trigonal Ag3Co4Ir [P3m1]
functional: PET-OMat-S (machine-learned potential)
remark: without LO-TO splitting
top optical phonon: 276 cm-1

tetragonal RhCoTi4 [P4/mmm]
functional: MACE-MPA-0 (machine-learned potential)
remark: without LO-TO splitting
top optical phonon: 326 cm-1